Simulation summary

Within optB88-vdW, ScMoV$_{4}$ in F-43m, No. 216 is found to have a lowest optical phonon at the zone centre (negative if imaginary) of 126.5 cm⁻¹.
Cu$_{3}$VS$_{3}$Se in R3m, No. 160 (+1.5% strain along [11-20], no Poisson relaxation) was studied in PBEsol, where its lowest optical phonon at the zone centre (negative if imaginary) equals 88.71 cm⁻¹, its mean electronic relative permittivity equals 7.796 and its long-wavelength refractive index (mean over directions) equals 2.792.